TiVSi2 [Immm], (1 0 0)-oriented surface, 6.8 Å thick layer by DFT (PBEsol) => average nearest-neighbor distance ⟨d_NN⟩ 2.498 Å, slab thickness d between the centres of the outermost atoms 5.216 Å, shortest interatomic distance 2.416 Å
MgCdZnO3 [P3m1], (11-20)-oriented surface, 6.7 Å thick layer by DFT (PBE) => average nearest-neighbor distance ⟨d_NN⟩ 1.964 Å, slab thickness d between the centres of the outermost atoms 5.531 Å, shortest interatomic distance 1.887 Å
TaMoC2 [P-6m2], (11-20)-oriented surface, 8.9 Å thick layer by DFT (PBEsol) => average nearest-neighbor distance ⟨d_NN⟩ 2.110 Å, slab thickness d between the centres of the outermost atoms 7.250 Å, shortest interatomic distance 1.990 Å
WMo2C3 [P-6m2], (11-20)-oriented surface, 7.2 Å thick layer by DFT-LDA => average nearest-neighbor distance ⟨d_NN⟩ 2.093 Å, slab thickness d between the centres of the outermost atoms 5.572 Å, shortest interatomic distance 2.013 Å
HfMoN2 [P-6m2], (11-20)-oriented surface, 5.4 Å thick layer by DFT (PBEsol) => average nearest-neighbor distance ⟨d_NN⟩ 2.090 Å, slab thickness d between the centres of the outermost atoms 4.359 Å, shortest interatomic distance 2.005 Å
Y2Pd2Pb [P4/mbm], (1 0 0)-oriented surface, 3.9 Å thick layer by r2SCAN meta-GGA => average nearest-neighbor distance ⟨d_NN⟩ 2.849 Å, slab thickness d between the centres of the outermost atoms 2.147 Å, shortest interatomic distance 2.787 Å
CoPt [R-3m], (11-20)-oriented surface, 9.3 Å thick layer by DFT-LDA => average nearest-neighbor distance ⟨d_NN⟩ 2.492 Å, slab thickness d between the centres of the outermost atoms 7.838 Å, shortest interatomic distance 2.373 Å
HfTa2C3 [Immm], (001) surface, 9.6 Å film by DFT (PBE) => average nearest-neighbor distance ⟨d_NN⟩ 2.212 Å, slab thickness d between the centres of the outermost atoms 8.090 Å, shortest interatomic distance 2.127 Å
AgTlSe [Pnma], (010) surface, 4.7 Å film by DFT (PBE) => average nearest-neighbor distance ⟨d_NN⟩ 2.728 Å, slab thickness d between the centres of the outermost atoms 3.739 Å, shortest interatomic distance 2.589 Å
Sc3In2GaN6 [C2/m], (100) surface, 14.5 Å film by DFT (PBE) => average nearest-neighbor distance ⟨d_NN⟩ 2.155 Å, slab thickness d between the centres of the outermost atoms 12.90 Å, shortest interatomic distance 1.987 Å
Ga4SeS3 [Cm], sheet, 1 layer by r²SCAN+D3(BJ) => average nearest-neighbor distance ⟨d_NN⟩ 2.347 Å, vertical distance between the top and bottom atoms 4.703 Å, a 3.630 Å, unit-cell edge length b 6.280 Å
Na2ReI4Br2, sheet by DFT (PBEsol) => average nearest-neighbor distance ⟨d_NN⟩ 2.705 Å, vertical distance between the top and bottom atoms 3.348 Å, a 7.324 Å, unit-cell edge length b 12.96 Å, avg. NN distance (I) 2.723 Å, avg. NN distance (Br) 2.520 Å
ordered Hf0.5Zr0.5O2 [P2_1/c], (0 0 1)-oriented surface, 5.3 Å thick layer by DFT-LDA => average nearest-neighbor distance ⟨d_NN⟩ 1.953 Å, slab thickness d between the centres of the outermost atoms 4.193 Å, shortest interatomic distance 1.940 Å
HfTiN2 [P-6m2], (11-20) surface, 9.2 Å film by DFT (PBE) => average nearest-neighbor distance ⟨d_NN⟩ 2.095 Å, slab thickness d between the centres of the outermost atoms 7.665 Å, shortest interatomic distance 1.961 Å
2H delafossite CuInO2, (11-20)-oriented surface, 5.0 Å thick layer by DFT (PBEsol) => average nearest-neighbor distance ⟨d_NN⟩ 1.881 Å, slab thickness d between the centres of the outermost atoms 3.270 Å, shortest interatomic distance 1.794 Å
Pd [Fm-3m], (001) surface, 7.8 Å film by DFT (PBEsol) => average nearest-neighbor distance ⟨d_NN⟩ 2.714 Å, slab thickness d between the centres of the outermost atoms 5.727 Å, shortest interatomic distance 2.714 Å